Simulation summary

1. Cs2LiScP2 (Ibam): HSEsol theoretical electronic band gap 1.78 eV
2. Sr5CaPb3 (P4/nmm): HSE06 hybrid DFT theoretical electronic band gap 0.82 eV
3. RhPd2Be2 (I4/mmm): r2SCAN meta-GGA theoretical electronic band gap 0.00 eV
4. ThOF2 (P6_3/mmc): HSE06 hybrid DFT theoretical electronic band gap 7.16 eV
5. KAu(IO3)4 (P1): r2SCAN meta-GGA theoretical electronic band gap 2.56 eV
6. Si2O3Br2 (Cmcm): r2SCAN+rVV10 theoretical electronic band gap 5.30 eV
7. LiCuTiBr6 (P1): HSE06 hybrid DFT theoretical electronic band gap 1.81 eV
8. RbAuZrTe3 (P2_1/m): r2SCAN+rVV10 theoretical electronic band gap 0.16 eV
9. KCl3 (Pccm): HSE06 hybrid DFT theoretical electronic band gap 3.13 eV
10. LiCu3ZrS4 (P-43m): DFT (PBE) theoretical electronic band gap 1.76 eV
11. LiLa(CN2)2 (P2_1/m): HSE06 hybrid DFT theoretical electronic band gap 4.41 eV
12. Na2TiTeO6 (R3): DFT (PBE) theoretical electronic band gap 2.51 eV
13. NaLi4TaO5 (C2/m): HSE06 hybrid DFT theoretical electronic band gap 5.35 eV
14. Mn5Rh4Te5 (I-4): r2SCAN meta-GGA theoretical electronic band gap 0.00 eV
15. PtSnSe (Pca2_1): HSE06 hybrid DFT theoretical electronic band gap 0.65 eV
16. Ba2HgO3 (Pnma): r2SCAN meta-GGA theoretical electronic band gap 1.70 eV
17. RbZnP (P6_3/mmc): HSE06 hybrid DFT theoretical electronic band gap 1.41 eV
18. CsKMg2Bi2 (P4/nmm): HSEsol theoretical electronic band gap 1.06 eV
19. Rb2Hg3Te4 (Ibam): DFT (PBE) theoretical electronic band gap 0.99 eV
20. SrMg(CO3)2 (R32): HSE06 hybrid DFT theoretical electronic band gap 6.77 eV
21. TlPrTe2 (R-3m): r2SCAN+rVV10 (remark: 4f levels left out) theoretical electronic band gap 0.76 eV
22. KY2CuS4 (Cmcm): HSE06 hybrid DFT theoretical electronic band gap 1.94 eV
23. KVWBr6 (R3): r2SCAN+rVV10 theoretical electronic band gap 1.92 eV
24. LiCaP (Pnma), start: r²SCAN: GW (G0W0 from r2SCAN) theoretical electronic band gap 2.59 eV